LAK ΔSCF on r2SCAN geometries gives an O atom (neighbours Ga at 1.81 Å (which has 4 O), Ga at 1.93 Å (5 O), Zn at 1.94 Å (4 O)) in amorphous Ga-Zn oxide (Ga:Zn = 1:1) (defect-free, quenched sample 2) (remark: not checked against measurements; a learned potential made the glass) an O 1s core-level binding energy shift relative to the O average in the defect-free film of -0.27 eV.

HSE06 ΔSCF predicts that an O atom (bonded to 1 Si at 1.63 Å and 2 Hf at 2.19 to 2.21 Å; 0.1 Å into the amorphous HfO2 from the SiO2/HfO2 interface nearest the channel's upper face) in a stack of HfO2/SiO2 on Si(001) (model 2) (remark: atoms' shifts narrowly missed their lab check; one small model of the interface; includes this model's interface dipole) has an O 1s core-electron binding-energy shift ΔE_b against the interior average of the amorphous SiO2 on the top face of the channel of -0.43 eV.

LAK ΔSCF on r2SCAN geometries predicts that an O atom (neighbours Zn at 1.94 Å (which has 4 O), In at 2.16 Å (7 O), In at 2.20 Å (6 O), In at 2.20 Å (7 O); 3.12 Å from the defect) at an O vacancy holding one H (charge +1; as H on metal; the missing O was bonded to 2 In, 1 Ga and 1 Zn; nearest metals Zn at 1.8 Å, In at 2.0 Å, In at 2.1 Å, Ga at 2.8 Å and Ga at 3.5 Å) in amorphous In-Ga-Zn-O (In:Ga:Zn = 3:1:2) (remark: not checked against measurements; a learned potential made the glass; without the cell's charged background, about 0.2 eV higher per unit of positive charge) has an O 1s core-level binding energy shift relative to the O average in the defect-free film of -0.43 eV.

HSE06 ΔSCF on r2SCAN geometries gives an O atom (of a hydroxyl; neighbours Zn at 2.00 Å (which has 4 O), Ga at 2.17 Å (5 O), In at 2.17 Å (5 O); H at 0.977 Å; 0.98 Å from the defect) at interstitial H (charge -1; as a hydroxyl; nearest metals Zn at 2.3 Å, In at 2.6 Å, In at 2.7 Å, In at 2.8 Å and Ga at 2.9 Å) in a-InGaZnO4 at a low density of 4.75 g/cm³ (remark: a learned potential made the glass; metals trap two of the electrons, and in HSE06 such forms are almost never as stable as charge +1; includes a lasting rearrangement of the glass; without the cell's charged background, about 0.2 eV higher per unit of positive charge) an O 1s core-level binding energy shift relative to the O average in the defect-free film of 1.30 eV.